ordered Mg₀.₈Hg₀.₂S in No. 160
functional: r2SCAN+rVV10
rigidity modulus: 18 GPa
Young's modulus of elasticity: 50 GPa

Cu₂CdSnTeS₃ in No. 8
functional: r2SCAN+rVV10
rigidity modulus: 23 GPa
Young's modulus of elasticity: 62 GPa

RhPt₂Bi₄ in No. 12
functional: r²SCAN
rigidity modulus: 35 GPa
Young's modulus of elasticity: 92 GPa

KPd₂P₄ in No. 139
functional: r²SCAN
rigidity modulus: 32 GPa
Young's modulus of elasticity: 87 GPa

CaRuO₄ in No. 60
functional: r²SCAN
rigidity modulus: 22 GPa
Young's modulus of elasticity: 61 GPa

CuGaTeS in No. 9
functional: r²SCAN
rigidity modulus: 33 GPa
Young's modulus of elasticity: 85 GPa

AgHg₂InSe₄ in No. 82
functional: r2SCAN+rVV10
rigidity modulus: 12 GPa
Young's modulus of elasticity: 35 GPa

FeSiB in No. 63
functional: r²SCAN
rigidity modulus: 89 GPa
Young's modulus of elasticity: 225 GPa

Zn₄Cr₃V(P₂O₇)₄ in No. 1
functional: r2SCAN+U
rigidity modulus: 38 GPa
Young's modulus of elasticity: 102 GPa

Fe₆Al₂B in No. 189
functional: r²SCAN
rigidity modulus: 75 GPa
Young's modulus of elasticity: 193 GPa

La₂Al₇ in No. 164
functional: r²SCAN
rigidity modulus: 48 GPa
Young's modulus of elasticity: 117 GPa

TiPt₅Sb in No. 123
functional: r²SCAN
rigidity modulus: 59 GPa
Young's modulus of elasticity: 161 GPa

Li₂Mg₆Al in No. 69
functional: r²SCAN
rigidity modulus: 21 GPa
Young's modulus of elasticity: 52 GPa

Ca₃Pt₂Ga₂ in No. 57
functional: r²SCAN
rigidity modulus: 32 GPa
Young's modulus of elasticity: 84 GPa

HgIn₂O₄ in No. 227
functional: r²SCAN
rigidity modulus: 41 GPa
Young's modulus of elasticity: 112 GPa

Zn₁₆Hf₇WO₃₂ in No. 12
functional: r²SCAN
rigidity modulus: 47 GPa
Young's modulus of elasticity: 124 GPa

Ti₈Nb₂CrSb₅ in No. 97
functional: PBEsol
rigidity modulus: 66 GPa
Young's modulus of elasticity: 171 GPa

Sc₃Ge₇ in No. 65
functional: PBEsol
rigidity modulus: 51 GPa
Young's modulus of elasticity: 128 GPa

LaCoRuGe₂ in No. 119
functional: r²SCAN
rigidity modulus: 71 GPa
Young's modulus of elasticity: 178 GPa

As₂Te in No. 164
functional: r2SCAN+D4
rigidity modulus: 25 GPa
Young's modulus of elasticity: 62 GPa

Ni₃Ga in No. 194
functional: r²SCAN
rigidity modulus: 83 GPa
Young's modulus of elasticity: 219 GPa

Ni₅Si₂ in No. 123
functional: r²SCAN
rigidity modulus: 104 GPa
Young's modulus of elasticity: 268 GPa

ordered In₀.₇₅Al₀.₂₅As in No. 121
functional: r²SCAN
rigidity modulus: 32 GPa
Young's modulus of elasticity: 83 GPa

Ba3Pd2As3 in Cmcm
functional: r2SCAN+rVV10
rigidity modulus: 28 GPa
Young's modulus of elasticity: 72 GPa